Computed values

Compound & Symmetry & Case & Method & Remark & Result \\
\hline
Zr2TiN3 & P2_1/m & - & DFT-LDA & doubtful: it includes the strain energy of another functional's geometry & ΔEf -2.1 eV atom⁻¹ \\
K6MnCl8 & Fm-3m & - & PBE+U & - & magnetic moment per atom 0.3 μB per atom \\
ordered Sn0.5Ge0.5Te & R3m & - & DFT (PBE) & doubtful: it includes the strain energy of another functional's geometry & ΔEf -0.2 eV atom⁻¹ \\
ordered BaZr0.5Ti0.5O3 & Amm2 & uniaxially strained by +1% along [100], zero transverse strain & PET-MAD-S 1.6 (machine-learned potential) & - & energy difference ΔE with respect to the unstrained lattice 1.186 meV/atom; longitudinal stress in uniaxial tension (+) or compression (−) 2.697 GPa \\